Computed values

| compound | space group | case | functional | remark | ω_max(Γ) [cm⁻¹] | lab value |
|---|---|---|---|---|---|---|
| Si5C | P3m1 | - | optPBE-vdW | without LO-TO splitting | 710 | - |
| GaCe3N | Pm-3m | - | HISS | doubtful; without LO-TO splitting | 347 | - |
| TiMg2 | P6/mmm | - | HSE06 hybrid DFT | without LO-TO splitting | 313 | - |
| RuVGe | P-6m2 | lattice fixed to that of NbRuGe | PET-MAD-S 1.6 (machine-learned potential) | without LO-TO splitting | 236 | - |
| Pt2V | Cmcm | - | r2SCAN meta-GGA | without LO-TO splitting | 216 | - |
| BiCdSrF | P4/nmm | [110] axis strained uniaxially by -2% | HSE06 hybrid DFT | without LO-TO splitting | 225 | - |
| ramsdellite-type TiO2 | - | +2.4% (100) biaxial strain | DFT (PBEsol) | without LO-TO splitting | 814 | unstrained TiO2 (rutile, P42/mnm): highest zone-centre phonon 826 cm⁻¹ (Raman-active B2g mode) |
| AlCa2F8 | C2/m | shear strain of +4.5% between the [100] and [010] directions | r2SCAN meta-GGA | without LO-TO splitting | 617 | - |
| SnZnLiNaSe4 | Pc | - | DFT (PBEsol) | without LO-TO splitting | 332 | - |
| HgRhZr2 | P4/mmm | - | DFT-LDA | without LO-TO splitting | 195 | - |
| PtTiSi | P-62m | - | r2SCAN meta-GGA | without LO-TO splitting | 411 | - |
| Ni2CoPt6Zn3 | C2/m | lattice fixed to that of Mg3Pt6CoNi2 | DFT (PBEsol) | without LO-TO splitting | 220 | - |